{"compound": "Ba5Mg", "space_group": "P-62m", "method": "DFT-PBEsol", "DOS within ~0.2 eV of EF [states/eV per atom]": 1.338, "GH [GPa]": 4.70, "polycrystalline Young's modulus (Hill) [GPa]": 12.10, "energy relative to the C2/m phase [meV/atom]": 40.14, "Poisson's ratio (Voigt–Reuss–Hill average)": 0.286}